Q: What does PBEsol give for a (110)-oriented surface of Ni2PtGa3 (#65) (no spin)?
A: The γ_surf is 1.63 J m⁻².

Task: estimate the r2SCAN+rVV10 result for TlIn5GaO9F3 (#1).
Answer: shear modulus G 55 GPa and Young's modulus 148 GPa